An isolated sheet of BiSbSe3 (ε_biax = +2.4% in plane) was studied in LDA, where its lowest ω_opt(Γ) (< 0 if imaginary) equals 47.58 1/cm.
Within LDA, ordered Ge0.25Si0.75 (P3m1) ((10-10) plane strained biaxially by +2%) is found to have a lowest ω_opt(Γ) (< 0 if imaginary) of 88.97 1/cm.
Cs2F6Si (Fm-3m) (in the unit cell of Cs2GeF6) was studied in PBEsol, where its lowest ω_opt(Γ) (< 0 if imaginary) equals 55.74 1/cm, its orientationally averaged electronic relative permittivity εr,∞ equals 2.015, its static refractive index n(0) averaged over directions equals 1.419 and its birefringence (ne − no) equals 0.000. As measured, unstrained Cs2F6Si (cubic, Fm-3m) has a refractive index of 1.391 (at 589 nm).
ClHLi2 (R-3m) was studied in r2SCAN, where its lowest ω_opt(Γ) (< 0 if imaginary) equals 201.8 1/cm and its orientationally averaged electronic relative permittivity εr,∞ equals 3.144.
Within LDA, Bi5Sb3 (R3m) is found to have a lowest ω_opt(Γ) (< 0 if imaginary) of 25.97 1/cm.
BiCl2PrSe2 (P4mm) was studied in SevenNet-0+D3(BJ) (machine-learned potential), where its lowest ω_opt(Γ) (< 0 if imaginary) equals -57.20 1/cm.
Within SevenNet-l3i5 (machine-learned potential), CoFe (P-6m2) (-1.5% (0001) biaxial strain, out-of-plane dimension fixed) is found to have a lowest ω_opt(Γ) (< 0 if imaginary) of 143.7 1/cm.
Within rev-vdW-DF2, BrLi (I4/mmm) is found to have a lowest ω_opt(Γ) (< 0 if imaginary) of 64.28 1/cm.
Within MACE-MPA-0 (machine-learned potential), half-Heusler NiSbTb (F-43m) is found to have a lowest ω_opt(Γ) (< 0 if imaginary) of 149.9 1/cm.
Within MACE-MPA-0 (machine-learned potential), GeMg3O4 (Cmmm) is found to have a lowest ω_opt(Γ) (< 0 if imaginary) of -80.52 1/cm.
Within PBE, WC-type NV is found to have a lowest ω_opt(Γ) (< 0 if imaginary) of 540.7 1/cm.
AgTi2 (I4/mmm) was studied in r2SCAN, where its lowest ω_opt(Γ) (< 0 if imaginary) equals 128.0 1/cm.
Within PBEsol, Al2N4ScY (R-3m) is found to have a lowest ω_opt(Γ) (< 0 if imaginary) of 110.2 1/cm.
Ge2LaRu2 (I4/mmm) ((110) plane strained biaxially by +1%) was studied in PBEsol, where its lowest ω_opt(Γ) (< 0 if imaginary) equals 100.1 1/cm.
alpha-GaN (uniaxially strained by +1.5% along [11-20], zero transverse strain) was studied in GFN1-xTB (tight binding), where its lowest ω_opt(Γ) (< 0 if imaginary) equals 96.86 1/cm.
Within MACE-MPA-0 (machine-learned potential), AgLi3 (Fm-3m) is found to have a lowest ω_opt(Γ) (< 0 if imaginary) of 150.4 1/cm.
Cl4PdRb2 (P4/mmm) was studied in PBE, where its lowest ω_opt(Γ) (< 0 if imaginary) equals 60.69 1/cm.
Within PBE, AlGaInP3 (Cm) is found to have a lowest ω_opt(Γ) (< 0 if imaginary) of 80.38 1/cm, an orientationally averaged electronic relative permittivity εr,∞ of 9.921 and a static refractive index n(0) averaged over directions of 3.150.
Within PET-MAD-S 1.6 (machine-learned potential), ordered Cd0.8Zn0.2Se (Imm2) is found to have a lowest ω_opt(Γ) (< 0 if imaginary) of 35.66 1/cm.
O5WZr (I4mm) was studied in PBEsol, where its lowest ω_opt(Γ) (< 0 if imaginary) equals -164.7 1/cm, its orientationally averaged electronic relative permittivity εr,∞ equals 4.151 and its static refractive index n(0) averaged over directions equals 2.037.
Cd2Te3Zn (Imm2) ((010) plane strained biaxially by -3%) was studied in LDA, where its lowest ω_opt(Γ) (< 0 if imaginary) equals 34.38 1/cm.
CIn2Te (R3m) ((0001) plane strained biaxially by +2%) was studied in PBE, where its lowest ω_opt(Γ) (< 0 if imaginary) equals 54.95 1/cm.
Lu2O7Si2 (Fd-3m) was studied in MACE-MPA-0 (machine-learned potential), where its lowest ω_opt(Γ) (< 0 if imaginary) equals 33.11 1/cm.
Within MACE-MPA-0 (machine-learned potential), AlCuLa4O8 (C2/m) is found to have a lowest ω_opt(Γ) (< 0 if imaginary) of -89.03 1/cm.
L12 In3Sc was studied in PBE, where its lowest ω_opt(Γ) (< 0 if imaginary) equals 84.41 1/cm.
Ti3P2S3 (P-62m) was studied in PET-OMat-S (machine-learned potential), where its lowest ω_opt(Γ) (< 0 if imaginary) equals 41.61 1/cm.
YC6 (Pm-3m) was studied in SevenNet-l3i5 (machine-learned potential), where its lowest ω_opt(Γ) (< 0 if imaginary) equals -541.2 1/cm.
Within PET-OMat-S (machine-learned potential), ZnVCrO4 (Imma) is found to have a lowest ω_opt(Γ) (< 0 if imaginary) of 165.8 1/cm.
Within PBEsol, CuO (P4_2/mmc) is found to have a lowest ω_opt(Γ) (< 0 if imaginary) of 176.1 1/cm.
coloradoite (HgTe) (-0.8% strain applied along the [110] axis) was studied in LDA, where its lowest ω_opt(Γ) (< 0 if imaginary) equals 118.7 1/cm.
Al2As4Ga3P (R3m) was studied in MACE-MPA-0+D3(BJ) (machine-learned potential), where its lowest ω_opt(Γ) (< 0 if imaginary) equals 46.50 1/cm.
Within SevenNet-l3i5 (machine-learned potential), BiCl2N2Ta (Cmmm) is found to have a lowest ω_opt(Γ) (< 0 if imaginary) of -76.99 1/cm.